DFT results

compound, symmetry, theory, incompressibility [GPa]
orthorhombic Y6Co2Hg, Immm, r²SCAN, 55